Relaxed structures from a DFT study of these cases:
- an N dangling bond (backed by two Al and one Ga) with Se in place of the N near the interface of Si3N4 on the polar faces of Al0.25Ga0.75N
- an N dangling bond (backed by two Al and one Ga) near the interface of Si3N4 on the polar faces of Al0.25Ga0.75N

They can include metastable forms and reference structures, such as a clean host or a free molecule. Learned potentials proposed many of the starting structures, and made any amorphous part.

A periodic cell (Al20Ga55H20N145SeSi50), relaxed in r2SCAN:
291
Lattice="11.4786 0 0 -0.4415 11.4701 0 -0.3003 -0.2072 23.7841" pbc="T T T"
H 7.209 10.339 0.022
Se 10.622 9.674 0.088
N 10.18 1.276 0.502
N 0.072 6.558 0.55
N 9.174 4.415 0.684
N 6.992 1.993 0.791
N 3.847 2.735 0.832
N 0.765 3.514 0.837
N 6.089 5.026 0.763
N 4.303 11.092 0.782
N 3.119 5.805 0.947
N 8.284 7.342 0.917
N 5.278 8.037 0.909
N 2.211 8.884 0.86
N 1.688 0.471 0.983
N 7.418 10.439 1.006
Ga 8.737 2.535 1.252
Ga 10.134 7.73 1.304
Al 9.151 11.088 1.288
Ga 6.511 0.301 1.433
Al 0.415 1.692 1.369
Ga 5.691 3.203 1.399
Ga 10.964 4.84 1.405
Ga 7.823 5.559 1.449
Al 4.777 6.273 1.45
Ga 1.808 7.043 1.375
Al 1.007 10.23 1.434
Ga 3.403 0.938 1.463
Ga 2.587 4.103 1.457
Ga 7.01 8.633 1.544
Ga 3.966 9.33 1.507
N 9.233 10.949 3.197
N 0.366 1.764 3.283
N 8.793 2.524 3.261
N 10.972 4.845 3.317
N 10.117 7.842 3.261
N 0.895 10.086 3.323
N 6.535 0.218 3.38
N 3.514 0.969 3.406
N 5.67 3.332 3.361
N 2.584 4.062 3.407
N 7.833 5.55 3.372
N 4.837 6.336 3.374
N 1.75 7.116 3.373
N 3.921 9.328 3.431
N 6.963 8.619 3.452
Ga 1.7 0.464 3.925
Ga 10.105 1.252 3.941
Ga 7.003 2.024 3.939
Al 3.054 5.833 3.927
Ga 10.562 9.656 3.883
Ga 3.915 2.769 4.002
Ga 0.815 3.525 3.976
Ga 9.21 4.292 3.96
Al 6.096 5.064 3.981
Ga -0.018 6.611 3.986
Ga 8.344 7.347 3.971
Al 5.234 8.081 4.021
Al 2.16 8.855 4.001
Ga 7.463 10.44 3.965
Ga 4.358 11.15 4.051
N 10.545 9.657 5.848
N 1.703 0.467 5.895
N 10.104 1.23 5.892
N 6.994 1.964 5.908
N 3.904 2.759 5.941
N 0.784 3.55 5.927
N 9.261 4.304 5.907
N 6.115 5.048 5.864
N 3.008 5.848 5.852
N -0.022 6.564 5.937
N 8.348 7.365 5.907
N 5.203 8.133 5.898
N 2.176 8.856 5.899
N 7.433 10.461 5.917
N 4.379 11.133 5.997
Al 6.558 0.218 6.537
Ga 8.769 2.503 6.516
Ga 5.678 3.265 6.543
Ga 2.577 4.058 6.532
Al 10.99 4.808 6.525
Ga 7.883 5.563 6.5
Ga 4.782 6.324 6.523
Al 1.73 7.099 6.493
Ga 10.125 7.883 6.523
Ga 6.989 8.648 6.504
Al 3.904 9.369 6.53
Ga 0.837 10.149 6.541
Ga 9.223 10.916 6.535
Ga 3.462 0.97 6.57
Ga 0.392 1.742 6.561
N 6.545 0.218 8.438
N 10.998 4.795 8.42
N 7.833 5.558 8.434
N 1.732 7.099 8.381
N 6.952 8.629 8.447
N 3.928 9.332 8.417
N 3.428 1.005 8.53
N 0.423 1.703 8.53
N 8.764 2.505 8.457
N 5.638 3.287 8.498
N 2.617 4.011 8.49
N 4.833 6.318 8.48
N 10.114 7.917 8.466
N 0.851 10.195 8.516
N 9.22 10.916 8.488
Ga 9.206 4.315 9.031
Ga -0.034 6.608 9.027
Ga 8.323 7.364 9.014
Al 5.229 8.094 9.032
Ga 10.093 1.236 9.111
Ga 6.987 2.001 9.097
Al 3.904 2.76 9.109
Ga 0.846 3.52 9.136
Al 6.113 5.036 9.055
Ga 3.026 5.819 9.095
Ga 2.158 8.861 9.113
Ga 7.436 10.411 9.085
Ga 4.316 11.137 9.068
Al 1.723 0.456 9.17
Ga 10.566 9.696 9.19
N 6.132 5.004 10.947
N -0.016 6.645 10.949
N 8.347 7.384 10.922
N 5.213 8.09 10.917
N 3.905 2.768 11.007
N 9.197 4.315 10.953
N 2.966 5.845 11.04
N 7.434 10.413 11.046
N 4.265 11.052 11.007
N 1.69 0.455 11.094
N 10.071 1.296 11.055
N 7.042 1.983 11.067
N 0.819 3.497 11.134
N 2.181 8.809 11.081
N 10.561 9.757 11.209
Ga 10.969 4.87 11.529
Ga 6.467 0.169 11.592
Al 8.789 2.581 11.581
Ga 5.673 3.232 11.636
Ga 7.864 5.623 11.583
Ga 4.785 6.275 11.559
Ga 10.1 7.904 11.604
Ga 6.985 8.598 11.564
Al 3.93 9.27 11.608
Ga 3.478 0.971 11.713
Al 0.354 1.708 11.656
Al 1.671 7.074 11.678
Ga 2.604 4.06 11.786
Ga 9.133 11.027 11.76
Ga 0.945 10.12 11.872
H 0.23 1.505 13.232
H 3.72 1.126 13.291
N 6.09 0.009 13.421
N 8.942 2.946 13.386
N 6.975 8.283 13.449
N 10.791 5.204 13.453
N 8.072 5.772 13.498
N 5.003 6.112 13.455
N 1.39 7.154 13.548
N 9.988 7.82 13.496
N 4.053 8.696 13.556
N 5.571 3.145 13.729
N 2.946 4.28 13.659
N 9.018 -0.003 13.803
N 1.569 9.834 13.817
H 6.542 3.396 13.95
H -0.02 4.536 13.874
Si 9.145 4.567 13.935
Si 8.391 7.417 14.007
Si 5.484 7.621 14.043
H 4.257 9.63 13.951
Si -0.217 6.843 14.118
Si 4.548 4.659 14.214
H 0.438 2.648 14.295
Si 2.378 8.345 14.317
Si 5.598 1.344 14.448
H 9.316 10.972 14.357
Si 6.952 11.184 14.485
Si 8.833 1.723 14.566
N 0.543 3.389 15.001
N 7.254 1.386 15.144
Si 2.164 3.901 15.121
Si 0.885 10.602 15.112
N 1.514 0.804 15.38
N 10.659 10.645 15.535
N 9.197 4.32 15.602
N 3.359 2.739 15.707
N 8.456 7.857 15.713
N 4.649 0.465 15.767
N 10.087 1.836 15.771
N 5.681 7.656 15.754
N 6.581 10.178 15.788
N 4.698 4.838 15.946
N -0.391 6.793 15.869
Si 10.61 3.456 16.028
N 2.799 8.045 16.006
Si -0.112 0.804 16.141
Si 3.013 1.178 16.142
H 9.039 5.115 16.208
N 1.937 5.256 16.249
Si 7.027 8.589 16.297
Si 9.795 7.582 16.748
Si 4.363 7.929 16.748
Si 4.526 3.347 16.839
N 1.272 10.018 16.752
Si 5.258 10.865 16.776
H 6.414 2.071 16.928
Si 0.486 5.752 17.01
Si 3.431 5.396 17.055
Si -0.378 10.194 17.156
N 4.235 9.576 17.384
N 11.066 4.206 17.47
Si 2.499 9.163 17.453
N 5.684 2.37 17.582
H 6.812 6.016 17.638
N 2.585 1.351 17.791
N 10.283 8.912 17.793
N -0.159 0.31 17.865
N 9.39 6.43 17.938
N 6.838 0.124 18.028
N 4.046 6.702 17.952
N 7.07 8.766 18.009
N 3.479 4.005 18.054
H 2.026 0.615 18.195
N 0.586 6.748 18.448
H 8.742 2.13 18.5
Si 7.911 5.972 18.615
Si 7.352 10.36 18.734
Si 2.655 2.733 18.793
Si 10.05 3.88 18.907
Si 5.902 1.277 19.009
N 9.634 2.198 18.984
N 8.341 4.414 19.181
Si 10.546 6.513 19.234
N 2.101 8.845 19.188
Si 10.35 0.675 19.283
N 8.957 10.667 19.366
Si 10.086 9.288 19.492
Si 6.486 8.121 19.576
Si 4.261 6.277 19.676
N 4.956 -0.059 19.807
N 1.276 3.024 19.818
Si 1.591 7.266 19.795
N 10.911 4.976 19.934
N 3.789 2.309 19.988
N 5.412 4.9 20.015
N 2.551 5.857 20.125
N 7.471 6.83 20.064
N 4.877 7.922 20.13
N 6.385 2.475 20.231
N 9.862 7.771 20.183
N 6.606 9.762 20.163
Si 7.099 4.045 20.288
N 2.124 0.32 20.364
N -0.042 9.887 20.418
Si 1.698 10.064 20.427
Si 1.109 4.651 20.463
Si 4.882 3.371 20.61
Si 3.755 0.746 20.652
Si 4.754 9.737 20.653
Si 1.111 1.595 20.909
N 10.972 0.932 21.005
H -0.411 10.666 20.976
Si 8.642 7.337 21.312
N 0.689 7.364 21.411
H 0.148 8.228 21.384
N 3.111 9.879 21.531
Si 7.209 10.059 21.774
N 7.343 4.321 22.031
N 8.365 0.244 22.054
N 0.77 4.824 22.177
N 9.537 6.025 22.225
N 8.018 8.637 22.16
N 4.057 0.945 22.332
N 4.502 3.651 22.268
N 5.496 10.152 22.261
H 7.564 0.784 22.404
Si 9.794 1.257 22.375
N 1.661 2.294 22.394
N 10.102 3.039 22.375
H 5.466 6.143 22.392
Si -0.168 6.233 22.5
Si 8.953 4.403 22.689
Si 5.76 4.753 22.792
Si 4.024 10.832 22.811
Si 3.416 2.419 22.895
Si 0.367 3.348 22.896
H 1.958 8.673 23.621
H 7.92 7.319 23.69
H 5.007 7.895 23.673

A periodic cell (Al20Ga55H20N145SeSi50, charge +1, net moment 1 μB), relaxed in r2SCAN:
291
Lattice="11.4786 0 0 -0.4415 11.4701 0 -0.3003 -0.2072 23.7841" pbc="T T T"
H 7.101 10.311 0.006
N 10.166 1.274 0.479
N 0.062 6.555 0.547
N 9.166 4.415 0.683
N 6.98 1.98 0.771
N 3.833 2.722 0.827
N 0.758 3.507 0.833
N 6.076 5.013 0.764
N 2.175 8.871 0.835
N 4.281 11.081 0.772
N 1.65 0.45 0.943
N 3.105 5.794 0.931
N 8.257 7.319 0.914
N 5.25 8.026 0.899
N 7.385 10.421 0.972
Ga 8.718 2.532 1.252
Ga 10.114 7.705 1.302
Al 9.11 11.091 1.265
Ga 6.488 0.296 1.437
Ga 3.371 0.924 1.449
Al 0.396 1.686 1.361
Ga 5.677 3.188 1.399
Ga 10.957 4.828 1.409
Ga 1.799 7.028 1.381
Al 0.986 10.214 1.406
Ga 2.579 4.095 1.461
Ga 7.803 5.534 1.468
Al 4.759 6.259 1.451
Ga 6.98 8.619 1.541
Ga 3.935 9.319 1.498
N 10.096 7.832 3.245
N 9.211 10.94 3.167
N 0.35 1.753 3.268
N 8.777 2.516 3.251
N 10.958 4.835 3.314
N 0.864 10.071 3.288
N 6.515 0.21 3.372
N 3.487 0.955 3.387
N 5.655 3.318 3.354
N 2.57 4.052 3.403
N 7.817 5.537 3.379
N 4.819 6.324 3.369
N 1.734 7.105 3.366
N 6.944 8.608 3.44
N 3.898 9.318 3.417
Ga 1.678 0.45 3.922
Ga 10.089 1.242 3.932
Ga 6.987 2.015 3.943
Al 3.039 5.822 3.933
Ga 10.537 9.648 3.876
Ga 3.898 2.755 3.998
Ga 0.802 3.514 3.976
Ga 9.197 4.281 3.965
Al 6.077 5.051 3.984
Ga -0.034 6.601 3.985
Ga 8.324 7.336 3.973
Al 5.212 8.071 4.017
Al 2.138 8.845 3.992
Ga 7.442 10.43 3.96
Ga 4.336 11.141 4.044
N 10.528 9.649 5.835
N 1.687 0.456 5.884
N 10.09 1.221 5.879
N 6.981 1.956 5.904
N 3.889 2.748 5.933
N 0.77 3.54 5.922
N 9.248 4.296 5.905
N 6.099 5.039 5.863
N 2.993 5.84 5.85
N -0.037 6.557 5.93
N 8.333 7.357 5.901
N 5.187 8.126 5.891
N 2.158 8.85 5.887
N 7.418 10.453 5.905
N 4.363 11.126 5.986
Al 6.543 0.21 6.533
Ga 8.757 2.493 6.516
Ga 5.663 3.256 6.543
Ga 2.564 4.048 6.531
Al 10.978 4.8 6.525
Ga 7.868 5.555 6.5
Ga 4.768 6.317 6.525
Al 1.715 7.093 6.491
Ga 10.109 7.876 6.521
Ga 6.973 8.641 6.503
Al 3.888 9.362 6.526
Ga 0.821 10.14 6.54
Ga 9.208 10.91 6.531
Ga 3.447 0.961 6.568
Ga 0.377 1.733 6.558
N 6.533 0.212 8.432
N 10.988 4.79 8.416
N 7.823 5.553 8.431
N 1.72 7.095 8.377
N 6.942 8.624 8.442
N 3.916 9.326 8.411
N 3.417 0.999 8.525
N 0.412 1.697 8.524
N 8.754 2.498 8.453
N 5.627 3.281 8.495
N 2.606 4.004 8.486
N 4.822 6.314 8.477
N 10.103 7.912 8.46
N 0.839 10.189 8.511
N 9.209 10.911 8.48
Ga 9.195 4.31 9.03
Ga -0.044 6.603 9.026
Ga 8.312 7.359 9.013
Al 5.218 8.089 9.03
Ga 10.083 1.231 9.109
Ga 6.977 1.994 9.095
Al 3.893 2.754 9.107
Ga 0.836 3.515 9.134
Al 6.103 5.031 9.053
Ga 3.015 5.814 9.092
Ga 2.147 8.856 9.111
Ga 7.426 10.406 9.082
Ga 4.305 11.131 9.066
Al 1.712 0.451 9.168
Ga 10.555 9.691 9.187
N 6.124 5 10.944
N -0.022 6.643 10.947
N 8.34 7.381 10.921
N 5.208 8.087 10.915
N 3.898 2.763 11.004
N 9.19 4.312 10.951
N 2.96 5.841 11.037
N 7.428 10.41 11.041
N 4.259 11.048 11.005
N 1.684 0.453 11.093
N 10.065 1.294 11.052
N 7.035 1.978 11.063
N 0.813 3.494 11.132
N 2.174 8.806 11.077
N 10.554 9.754 11.204
Ga 10.962 4.867 11.524
Ga 6.462 0.164 11.588
Al 8.782 2.578 11.578
Ga 5.666 3.228 11.629
Ga 7.856 5.62 11.58
Ga 4.779 6.272 11.555
Ga 10.094 7.901 11.601
Ga 6.98 8.596 11.561
Al 3.924 9.267 11.604
Ga 3.473 0.967 11.71
Al 0.347 1.706 11.655
Al 1.665 7.07 11.674
Ga 2.599 4.057 11.781
Ga 9.127 11.024 11.754
Ga 0.939 10.117 11.864
H 0.222 1.51 13.233
H 3.733 1.126 13.291
N 6.089 0.003 13.42
N 8.936 2.946 13.386
N 10.787 5.203 13.452
N 8.068 5.773 13.496
N 5.003 6.112 13.453
N 1.389 7.151 13.547
N 9.986 7.821 13.495
N 6.974 8.287 13.451
N 4.052 8.694 13.556
N 5.571 3.143 13.724
N 2.949 4.277 13.656
N 9.016 -0.002 13.801
N 1.569 9.833 13.813
H 6.545 3.392 13.94
H -0.021 4.538 13.868
Si 9.141 4.567 13.932
H 4.255 9.63 13.945
Si 8.389 7.417 14.002
Si 5.483 7.621 14.039
Si -0.219 6.843 14.111
Si 4.553 4.657 14.207
H 0.437 2.656 14.294
Si 2.377 8.345 14.312
Si 5.595 1.342 14.437
H 9.315 10.973 14.351
Si 6.952 11.183 14.482
Si 8.83 1.723 14.564
N 0.546 3.39 15.007
N 7.251 1.384 15.144
Si 2.168 3.9 15.116
Si 0.889 10.607 15.103
N 1.518 0.809 15.372
N 10.663 10.652 15.529
N 9.195 4.326 15.602
N 3.366 2.741 15.708
N 8.457 7.857 15.714
N 4.651 0.464 15.768
N 10.084 1.842 15.771
N 5.683 7.657 15.755
N 6.586 10.18 15.793
N 4.709 4.839 15.942
N -0.388 6.796 15.868
Si 10.609 3.463 16.025
N 2.8 8.05 16.006
Si -0.108 0.815 16.127
Si 3.017 1.179 16.137
H 9.038 5.125 16.2
N 1.948 5.256 16.245
Si 7.029 8.59 16.29
Si 9.8 7.588 16.742
Si 4.364 7.932 16.744
N 1.277 10.028 16.75
Si 4.538 3.348 16.833
Si 5.258 10.866 16.77
H 6.42 2.066 16.918
Si 3.443 5.397 17.047
Si 0.5 5.758 16.998
Si -0.373 10.205 17.145
Si 2.503 9.17 17.445
N 4.241 9.578 17.388
N 11.067 4.218 17.469
N 5.697 2.369 17.578
H 6.795 6.061 17.704
N 2.587 1.351 17.787
N 10.289 8.923 17.79
N -0.158 0.32 17.859
N 9.392 6.449 17.95
N 6.847 0.121 18.036
N 4.054 6.705 17.951
N 7.081 8.769 18.013
N 3.494 4.01 18.053
H 2.02 0.619 18.186
N 0.607 6.755 18.44
H 8.766 2.142 18.456
Si 7.924 5.992 18.643
Si 7.374 10.365 18.726
Si 2.665 2.736 18.781
Si 10.063 3.892 18.906
Si 5.91 1.284 19.003
N 9.634 2.212 18.984
N 8.352 4.436 19.201
Si 10.574 6.517 19.218
N 2.112 8.853 19.19
Si 10.358 0.693 19.273
N 8.97 10.677 19.378
Si 10.11 9.307 19.482
Si 6.49 8.134 19.565
Si 4.267 6.275 19.667
N 4.97 -0.066 19.812
N 1.293 3.031 19.816
Si 1.609 7.273 19.791
N 10.925 4.986 19.936
N 3.809 2.307 19.968
N 5.427 4.91 20.018
N 2.563 5.862 20.126
N 7.488 6.869 20.111
N 4.888 7.931 20.128
N 6.394 2.478 20.233
N 9.906 7.782 20.177
N 6.64 9.761 20.178
Si 7.108 4.041 20.293
N 2.136 0.324 20.365
N -0.031 9.899 20.426
Si 1.708 10.069 20.424
Si 1.128 4.657 20.46
Si 3.767 0.753 20.643
Si 4.888 3.378 20.604
Si 4.745 9.734 20.649
Si 1.122 1.603 20.904
N 10.977 0.95 21.002
H -0.397 10.691 20.969
Si 8.713 7.314 21.282
N 0.711 7.373 21.418
H 0.178 8.242 21.394
N 3.12 9.874 21.537
Si 7.19 10.213 21.755
N 8.347 0.33 22.04
N 7.347 4.327 22.034
N 8.075 8.732 22.102
N 0.785 4.832 22.174
N 9.546 6.045 22.228
N 4.061 0.952 22.324
N 4.5 3.654 22.26
N 5.506 10.181 22.253
H 7.567 0.872 22.441
Si 9.812 1.297 22.369
N 1.666 2.301 22.389
N 10.111 3.065 22.37
H 5.476 6.145 22.398
Si -0.141 6.242 22.504
Si 8.951 4.407 22.696
Si 5.757 4.75 22.794
Si 4.012 10.841 22.809
Si 3.415 2.423 22.891
Si 0.38 3.359 22.895
H 1.937 8.644 23.597
H 7.881 7.199 23.686
H 4.968 7.867 23.662
Se 10.232 9.436 23.779

A periodic cell (Al20Ga55H20N145SeSi50, charge +2), relaxed in HSE06:
291
Lattice="11.4786 0 0 -0.4415 11.4701 0 -0.3003 -0.2072 23.7841" pbc="T T T"
H 6.986 10.307 -0.001
N 10.161 1.262 0.465
N 0.05 6.577 0.536
N 9.161 4.415 0.68
N 6.966 1.972 0.784
N 3.812 2.711 0.818
N 0.748 3.499 0.828
N 6.061 5.003 0.761
N 2.111 8.865 0.831
N 4.249 11.064 0.761
N 1.587 0.402 0.911
N 3.085 5.787 0.942
N 8.217 7.303 0.892
N 5.216 8.009 0.89
N 7.332 10.407 0.949
Ga 10.072 7.691 1.247
Al 9.041 11.104 1.219
Ga 8.703 2.532 1.252
Ga 6.457 0.296 1.446
Ga 3.345 0.926 1.423
Al 0.366 1.678 1.362
Ga 5.662 3.182 1.4
Ga 10.949 4.822 1.405
Ga 1.778 7.012 1.395
Ga 2.565 4.085 1.464
Ga 7.783 5.513 1.473
Al 4.74 6.24 1.458
Ga 6.946 8.605 1.535
Ga 3.923 9.301 1.492
Al 1.139 10.245 1.558
N 9.206 10.926 3.114
N 8.769 2.51 3.243
N 10.085 7.844 3.192
N 0.345 1.746 3.264
N 10.947 4.835 3.306
N 0.863 10.068 3.347
N 6.498 0.203 3.371
N 3.464 0.945 3.363
N 5.643 3.311 3.351
N 2.559 4.044 3.402
N 7.808 5.53 3.376
N 4.809 6.316 3.37
N 1.722 7.101 3.368
N 6.929 8.6 3.428
N 3.88 9.31 3.407
Ga 10.078 1.234 3.92
Ga 6.978 2.011 3.946
Al 3.029 5.812 3.939
Ga 10.51 9.641 3.879
Ga 1.67 0.474 3.968
Ga 3.888 2.749 3.999
Ga 0.79 3.516 3.979
Ga 9.19 4.274 3.968
Al 6.067 5.043 3.99
Ga -0.049 6.6 3.978
Ga 8.309 7.331 3.965
Al 5.2 8.061 4.021
Al 2.143 8.819 4.03
Ga 7.424 10.422 3.95
Ga 4.318 11.136 4.046
N 10.518 9.644 5.826
N 1.681 0.455 5.902
N 10.082 1.212 5.863
N 6.974 1.951 5.899
N 3.882 2.738 5.928
N 0.761 3.535 5.919
N 9.24 4.289 5.901
N 6.092 5.034 5.863
N 2.985 5.833 5.85
N -0.049 6.557 5.918
N 8.328 7.354 5.888
N 5.18 8.121 5.888
N 2.153 8.842 5.904
N 7.413 10.447 5.891
N 4.352 11.121 5.98
Al 6.537 0.204 6.532
Ga 8.75 2.486 6.516
Ga 5.655 3.25 6.547
Ga 2.557 4.04 6.536
Al 10.97 4.797 6.527
Ga 7.861 5.55 6.501
Ga 4.761 6.312 6.529
Al 1.707 7.08 6.5
Ga 10.1 7.871 6.527
Ga 6.967 8.636 6.503
Al 3.887 9.356 6.538
Ga 0.811 10.134 6.549
Ga 9.198 10.906 6.534
Ga 3.445 0.958 6.584
Ga 0.363 1.733 6.567
N 6.53 0.206 8.428
N 8.751 2.493 8.449
N 10.984 4.787 8.415
N 7.82 5.549 8.428
N 1.715 7.086 8.38
N 6.94 8.619 8.438
N 3.915 9.322 8.417
N 3.415 0.992 8.53
N 0.405 1.694 8.523
N 5.623 3.276 8.493
N 2.603 3.999 8.485
N 4.818 6.309 8.476
N 10.097 7.907 8.459
N 0.833 10.182 8.51
N 9.204 10.906 8.478
Ga 9.191 4.304 9.031
Ga -0.05 6.598 9.031
Ga 8.307 7.354 9.019
Al 5.217 8.083 9.035
Ga 10.078 1.227 9.113
Ga 6.974 1.989 9.096
Al 3.89 2.751 9.114
Ga 0.834 3.511 9.138
Al 6.1 5.027 9.057
Ga 3.013 5.808 9.099
Ga 2.145 8.849 9.113
Ga 7.421 10.401 9.086
Ga 4.306 11.125 9.075
Al 1.707 0.446 9.171
Ga 10.549 9.687 9.194
N 6.123 4.995 10.946
N 8.338 7.377 10.924
N 5.21 8.08 10.919
N 3.897 2.759 11.008
N 9.19 4.308 10.951
N 2.96 5.837 11.041
N -0.025 6.638 10.95
N 7.427 10.406 11.044
N 4.262 11.042 11.009
N 1.68 0.447 11.09
N 10.063 1.29 11.051
N 7.034 1.973 11.061
N 0.815 3.493 11.128
N 2.173 8.801 11.075
N 10.551 9.749 11.205
Ga 10.962 4.861 11.528
Ga 6.463 0.161 11.597
Al 8.781 2.575 11.579
Ga 5.665 3.223 11.63
Ga 7.856 5.615 11.584
Ga 4.779 6.267 11.562
Ga 10.092 7.896 11.607
Ga 6.98 8.592 11.568
Al 3.923 9.258 11.603
Ga 3.47 0.96 11.711
Al 0.348 1.705 11.651
Al 1.664 7.067 11.678
Ga 2.601 4.053 11.787
Ga 9.126 11.023 11.756
Ga 0.938 10.112 11.862
H 0.229 1.513 13.231
H 3.711 1.115 13.293
N 6.102 0.019 13.431
N 8.939 2.946 13.385
N 10.795 5.197 13.456
N 8.075 5.767 13.498
N 5.013 6.102 13.458
N 9.986 7.813 13.501
N 6.978 8.28 13.458
N 1.388 7.153 13.552
N 4.056 8.683 13.557
N 5.577 3.135 13.734
N 2.955 4.277 13.663
N 9.024 0.005 13.808
N 1.577 9.831 13.81
H 6.549 3.39 13.942
H -0.016 4.535 13.875
Si 9.15 4.564 13.931
H 4.261 9.619 13.942
Si 8.391 7.407 14.007
Si 5.488 7.612 14.043
Si -0.219 6.838 14.113
Si 4.558 4.649 14.215
H 0.453 2.663 14.312
Si 2.382 8.345 14.31
H 9.324 10.984 14.356
Si 5.62 1.353 14.454
Si 6.963 11.192 14.492
Si 8.845 1.728 14.568
N 0.562 3.395 15.024
Si 2.183 3.908 15.128
Si 0.909 10.614 15.1
N 7.268 1.387 15.159
N 1.541 0.815 15.373
N 10.684 10.667 15.521
N 9.204 4.323 15.601
N 3.382 2.752 15.718
N 8.46 7.85 15.722
N 4.671 0.481 15.776
N 10.103 1.85 15.771
N 5.692 7.658 15.759
N 6.6 10.186 15.803
N -0.387 6.791 15.872
Si 10.619 3.471 16.029
N 4.716 4.843 15.95
N 2.81 8.055 16.01
Si -0.084 0.826 16.116
Si 3.037 1.188 16.14
H 9.035 5.12 16.197
N 1.958 5.258 16.261
Si 7.035 8.593 16.292
Si 9.807 7.588 16.743
Si 4.375 7.94 16.744
N 1.29 10.037 16.747
Si 4.551 3.353 16.841
Si 5.274 10.873 16.774
H 6.425 2.055 16.923
Si 0.504 5.762 16.999
Si 3.455 5.402 17.052
Si -0.36 10.216 17.134
Si 2.517 9.175 17.433
N 4.251 9.585 17.384
N 11.067 4.236 17.474
N 5.707 2.366 17.585
N 2.597 1.36 17.787
H 6.786 6.112 17.789
N 10.303 8.93 17.778
N -0.142 0.329 17.85
N 9.401 6.464 17.971
N 4.064 6.713 17.955
N 7.092 8.777 18.024
N 6.853 0.121 18.05
N 3.519 4.02 18.07
H 2.009 0.638 18.172
H 8.789 2.163 18.447
N 0.622 6.764 18.438
Si 7.944 6.023 18.692
Si 7.389 10.372 18.733
Si 2.687 2.739 18.781
Si 10.076 3.913 18.91
Si 5.918 1.291 19.007
N 9.65 2.232 18.982
N 8.37 4.463 19.233
Si 10.597 6.531 19.222
N 2.136 8.856 19.183
Si 10.374 0.709 19.256
N 8.991 10.691 19.371
Si 10.134 9.326 19.459
Si 6.509 8.145 19.57
Si 4.281 6.283 19.661
N 4.999 -0.071 19.828
N 1.321 3.044 19.823
Si 1.628 7.279 19.778
N 10.948 5.001 19.945
N 3.836 2.299 19.963
N 5.444 4.925 20.042
N 2.578 5.87 20.127
N 4.908 7.942 20.127
N 6.405 2.491 20.235
N 7.512 6.909 20.172
N 9.933 7.807 20.181
N 6.695 9.751 20.208
Si 7.114 4.053 20.302
N 2.154 0.329 20.363
N -0.007 9.915 20.402
Si 1.73 10.074 20.405
Si 1.151 4.671 20.458
Si 3.785 0.747 20.642
Si 4.901 3.381 20.601
Si 4.767 9.735 20.647
Si 1.141 1.613 20.893
H -0.364 10.72 20.928
N 10.992 0.963 20.993
Si 8.762 7.335 21.293
N 0.727 7.375 21.407
H 0.193 8.242 21.372
N 3.142 9.88 21.528
Si 7.215 10.244 21.768
N 8.355 0.36 22.034
N 7.351 4.333 22.044
N 0.799 4.835 22.178
N 9.558 6.056 22.233
N 8.315 8.857 22.232
N 4.069 0.95 22.327
N 4.501 3.651 22.257
N 5.53 10.17 22.262
H 7.568 0.92 22.386
Si 9.829 1.311 22.351
N 1.67 2.299 22.39
N 10.117 3.072 22.374
H 5.475 6.148 22.408
Si -0.126 6.244 22.487
Si 8.953 4.411 22.696
Si 5.754 4.747 22.788
Si 4.019 10.837 22.795
Si 3.416 2.423 22.877
Si 0.385 3.361 22.888
Se 9.819 9.352 23.3
H 1.867 8.675 23.595
H 7.816 7.129 23.668
H 4.929 7.833 23.654
